r²SCAN gives a two-dimensional crystal of ordered WS0.5Se1.5 (+1.6% uniaxial strain in its plane, at right angles to a shortest lattice vector, other dimensions held) a mean nearest-neighbor separation of 2.477 Å, a thickness d from the bottommost to the topmost atom of 3.360 Å, a minimum first-shell distance around Se of 2.531 Å and a distance from Se to its farthest first-shell neighbor of 2.559 Å.